Calculated properties

[MACE-MPA-0 (machine-learned potential)] Au2AgSn (P4/mmm): frequency of the lowest Γ-point optical mode (negative values denote imaginary frequencies) = 50.39 cm^-1
[DFT (PBEsol)] Ti2FeIr (P4/mmm, No. 123): frequency of the lowest Γ-point optical mode (negative values denote imaginary frequencies) = 140.1 cm^-1
[HSE06+D3(BJ)] phenanthrene (C14H10), pressure: 3 GPa: frequency of the lowest Γ-point optical mode (negative values denote imaginary frequencies) = 44.68 cm^-1
[PET-OMat-S (machine-learned potential)] V11Fe (Immm, No. 71): frequency of the lowest Γ-point optical mode (negative values denote imaginary frequencies) = 136.0 cm^-1
[PET-MAD-S 1.6 (machine-learned potential)] In3Al2N2P3 (R3m): frequency of the lowest Γ-point optical mode (negative values denote imaginary frequencies) = 42.52 cm^-1
[DFT (PBEsol)] Pb2Mo2NO5 (P4/mmm, No. 123): frequency of the lowest Γ-point optical mode (negative values denote imaginary frequencies) = -48.50 cm^-1
[DFT (PBEsol)] Ni3Ag6In2 (C2/m, No. 12): frequency of the lowest Γ-point optical mode (negative values denote imaginary frequencies) = 49.58 cm^-1
[PET-OMat-S (machine-learned potential)] Mo2WRu4Co (C2/m): frequency of the lowest Γ-point optical mode (negative values denote imaginary frequencies) = 53.37 cm^-1
[PET-MAD-S 1.6+D3(BJ) (machine-learned potential)] C6H2F4O2 (P21/c), +2% biaxial strain in the (010) plane: frequency of the lowest Γ-point optical mode (negative values denote imaginary frequencies) = 40.48 cm^-1
[MACE-MPA-0 (machine-learned potential)] BaZrPd2Sb2 (P-3m1, No. 164): frequency of the lowest Γ-point optical mode (negative values denote imaginary frequencies) = 64.46 cm^-1
[PBEsol+D3] HgIn2S4 (I-4, No. 82): frequency of the lowest Γ-point optical mode (negative values denote imaginary frequencies) = 59.13 cm^-1
[MACE-MPA-0 (machine-learned potential)] MgHf4Co5 (P4/mmm, No. 123): frequency of the lowest Γ-point optical mode (negative values denote imaginary frequencies) = 40.62 cm^-1
[PET-OMAD-S (machine-learned potential)] Sr4Pd2Au (R-3m, No. 166): frequency of the lowest Γ-point optical mode (negative values denote imaginary frequencies) = 47.28 cm^-1
[rVV10] C6H8N2 (P21/c), at 3 GPa: frequency of the lowest Γ-point optical mode (negative values denote imaginary frequencies) = 89.20 cm^-1
[HSE06+D3(BJ)] C4H10F4GeS2 (P21/c, No. 14), pressure: 6 GPa: frequency of the lowest Γ-point optical mode (negative values denote imaginary frequencies) = 13.62 cm^-1
[DFT (PBEsol)] Na5NpO6 (C2/m, No. 12), +0.75% biaxial strain parallel to (100): frequency of the lowest Γ-point optical mode (negative values denote imaginary frequencies) = 52.88 cm^-1, mean electronic dielectric constant ε_∞ = 3.395, long-wavelength index of refraction (isotropic average) = 1.843
[PET-OMat-S (machine-learned potential)] Mg2Fe3Ge (R-3m, No. 166): frequency of the lowest Γ-point optical mode (negative values denote imaginary frequencies) = 130.5 cm^-1
[DFT (PBEsol)] Sc6Cu2ZnAg3 (I4mm): frequency of the lowest Γ-point optical mode (negative values denote imaginary frequencies) = 27.43 cm^-1
[Stillinger-Weber (force field)] ordered Cd0.5Zn0.5Se0.25Te0.75 (Fmm2, No. 42): frequency of the lowest Γ-point optical mode (negative values denote imaginary frequencies) = 77.90 cm^-1
[PET-OMAD-S (machine-learned potential)] Cd2MgSSe2 (P-3m1, No. 164): frequency of the lowest Γ-point optical mode (negative values denote imaginary frequencies) = 64.64 cm^-1
[hybrid DFT (HSE06)] BaMn2Al2 (I4/mmm): frequency of the lowest Γ-point optical mode (negative values denote imaginary frequencies) = 93.96 cm^-1
[DFT (PBEsol)] MnGeO3 (R32, No. 155) (remark: not the ground state): frequency of the lowest Γ-point optical mode (negative values denote imaginary frequencies) = 97.98 cm^-1
[MACE-MPA-0 (machine-learned potential)] LiZrIrSi (F-43m): frequency of the lowest Γ-point optical mode (negative values denote imaginary frequencies) = 144.7 cm^-1
[PET-OMat-S (machine-learned potential)] FePt5 (C2/m, No. 12): frequency of the lowest Γ-point optical mode (negative values denote imaginary frequencies) = 70.27 cm^-1